Crystal  Space group  System  Method  Remark  Result  experiment
Ni₃Te₂  P2₁/m  (010) slab, film thickness 7.5 Å  DFT-PBE  -  electronic DOS in a window of about ±0.2 eV centered on the Fermi energy 1.029 states/eV per atom  -
GeSi9C2  P1  neutral C vacancy (site 1 of 2), 24-atom cell  DFT-PBEsol  -  electronic DOS in a window of about ±0.4 eV centered on the Fermi energy 0.170 states/eV per atom  -
WLaB₄  Cmmm  -  PET-MAD-S 1.6 (machine-learned potential)  -  V/N 11.4 Å³ per atom  -
K₂WCl₆ (potassium hexachlorotungstate(IV))  Fm3̄m  -  DFT-PBE  -  V/N 27.3 Å³ per atom  -
ordered Zr₀.₅Ti₀.₅Si  P2₁/m  Ta_Zr center, 25% Ta doping  DFT (r2SCAN)  -  electronic DOS in a window of about ±0.4 eV centered on the Fermi energy 0.337 states/eV per atom  -
GaIn₂Sb₃Te₉  -  ultrathin sheet  DFT-PBEsol  doubtful  CBM depth below vacuum 4.66 eV  -
C40 CrSi2  P6222  (0001) surface, 4.2 Å film  DFT-PBE  doubtful  mean nearest-neighbor separation 2.418 Å; z_max − z_min of the slab's atomic positions 2.244 Å; minimum interatomic distance 2.418 Å  -
ordered KTa₀.₅Nb₀.₅O₃  Fm3̄m  V_Ta× center, 40 atoms per supercell  DFT-PBEsol  doubtful: the moment doesn't fit the electron count, so bands are partly filled on this k-mesh  calculated maximum bandgap in the neighbourhood of the Fermi energy 1.335 eV; calculated E_gap (HOMO-LUMO) 0.000 eV  undoped KTa0.5Nb0.5O3 (alloy): band gap = 3.6 eV
CuAl  -  (112̄0)-oriented slab, slab thickness of about 10 Å  DFT-PBEsol  -  WF 4.13 eV  -
Rh₄NiY  Cmmm  -  DFT-PBEsol  -  V/N 15.6 Å³ per atom  -
Sc₂O₃ (scandia)  C2/m  (100) slab, film thickness 5.6 Å  PW91  -  ionization energy 6.40 eV  -
Ti₅Ge₃  P6₃/mcm  Cᵢ× center, 32 atoms per supercell  DFT-PBE  -  electronic DOS in a window of about ±0.4 eV centered on the Fermi energy 0.697 states/eV per atom  -
MoTaSe₄  P6̄m2  Se_Mo× center, 24-atom cell, chemical potentials of the pure elements  DFT (r2SCAN)  doubtful: it includes the strain energy of another functional's geometry  E_f 5.18 eV  -
alpha-magnesium bismuthide  -  (112̄0) slab, film thickness 4.7 Å  DFT-PBEsol  -  ionization energy 4.55 eV  -
costibite CoSbS  Pmn21  (100) surface, 8.9 Å film  DFT-PBEsol  -  specific surface energy 1.28 J m⁻²  -
rhombohedral germanium monotelluride  -  (112̄0) slab, film thickness 12.5 Å  DFT-PBEsol  -  mean nearest-neighbor separation 2.789 Å; z_max − z_min of the slab's atomic positions 10.61 Å; minimum interatomic distance 2.779 Å  -
SnSi₅  Imm2  -  HSE06@PBE  -  calculated energy gap 0.87 eV  -
B20 MnSi  P213  (001) surface, 4.5 Å film  DFT (LDA)  doubtful: it includes the strain energy of another functional's geometry  specific surface energy 2.83 J m⁻²  -
Sb4S3Te3  Cm  sheet, 1 layer  DFT (r2SCAN)  doubtful  ionization energy 5.88 eV  -
W₂MoO₉  Cmmm  -  DFT-PBE  -  density ρ 5.508 g cm⁻³; mean nearest-neighbor separation 1.912 Å; unit-cell edge length a 7.444 Å; cell length b 12.88 Å; lattice parameter c 3.823 Å; avg. distance from W to its 6 NNs 1.914 Å  -
Al2SiO5  Cmcm  (001) surface, 9.1 Å film  DFT-PBE  doubtful: it includes the strain energy of another functional's geometry  specific surface energy 1.21 J m⁻²  -
PbSn₃Se₄  Pm3̄m  -  PET-OMat-S (machine-learned potential)  -  polycrystalline longitudinal sound velocity 3.440 km s⁻¹; transverse elastic wave velocity in the polycrystal 1.862 km s⁻¹; θD from elastic constants 202.7 K  -
ordered TiSi₀.₇₅Ge₀.₂₅  Fmmm  -  vdW-DF-cx  -  electronic DOS in a window of about ±0.4 eV centered on the Fermi energy 0.620 states/eV per atom  -
Al₂CaSi₂  P3̄m1  (112̄0) slab, film thickness 4.1 Å  DFT-PBE  doubtful: it includes the strain energy of another functional's geometry  specific surface energy 0.94 J m⁻²  -